DFT results

Within DFT (PBEsol), Ag2CoCu3 (P3m1) (remark: doubtful) is found to have a spin polarization P close to the Fermi level of -44.55 %. Within HISS, Eu2MgZnAl6 (C222) (+3% biaxial strain in the (100) plane) is found to have a spin polarization P close to the Fermi level of -2.08 %, a largest single-site spin moment (m_max) of 7.004 μB, a total energy per atom referenced to zero strain of 16.22 meV atom⁻¹ and a mean in-plane stress σ∥ (positive = tensile) of 3.738 GPa. BaScRhO6 (P-31c) was studied in r2SCAN meta-GGA (remark: doubtful: the average over energy may be far from the value at the Fermi level itself, and can even change the other way), where its spin polarization P close to the Fermi level equals 28.04 %. Ag5Eu4Sr (P4/mmm) was studied in r2SCAN meta-GGA, where its spin polarization P close to the Fermi level equals 37.43 %, its polycrystalline shear modulus in the Voigt-Reuss-Hill approximation equals 17.35 GPa, its Young's modulus (Voigt–Reuss–Hill average) equals 45.04 GPa, its second-order elastic constant C11 equals 54.03 GPa, its second-order elastic constant C12 equals 29.98 GPa and its second-order elastic constant C13 equals 27.69 GPa. Cs2F6KTi (Fm-3m) (biaxial ε∥ = -0.75%, (111) plane) was studied in r2SCAN meta-GGA, where its spin polarization P close to the Fermi level equals 100 %, its largest single-site spin moment (m_max) equals 0.902 μB and its mean in-plane stress σ∥ (positive = tensile) equals -0.348 GPa. Within DFT (PBEsol), CmPt2 (Fd-3m) (6 GPa) (remark: doubtful) is found to have a spin polarization P close to the Fermi level of -9.26 %. Eu3Bi2 (R-3c) was studied in DFT (PBEsol), where its spin polarization P close to the Fermi level equals 99.82 %, its polycrystalline shear modulus in the Voigt-Reuss-Hill approximation equals 4.55 GPa, its Young's modulus (Voigt–Reuss–Hill average) equals 12.84 GPa, its second-order elastic constant C11 equals 41.76 GPa, its second-order elastic constant C12 equals 28.84 GPa and its second-order elastic constant C13 equals 21.22 GPa. Gd2InPd6 (P-3m1) (ε_[0001] = +0.75%, uniaxial) was studied in DFT (PBEsol), where its spin polarization P close to the Fermi level equals -3.49 %, its largest single-site spin moment (m_max) equals 6.973 μB, its total energy per atom referenced to zero strain equals 0.283 meV atom⁻¹ and its σ (uniaxial, tension positive) equals 0.602 GPa.